With HSE06, we obtain for Co2Ni2PdPt5 (P2/m) (-1% uniaxial strain along [100]) a net magnetic moment μ of 0.92 Bohr magnetons per atom.
With HSE06, we obtain for indium sulfide (R-3c) (-1% uniaxial strain along [11-20]) a computed VBM–CBM gap of 1.50 eV. Measurements on unstrained In2S3 (I41/amd) find a band gap of 1.96 eV.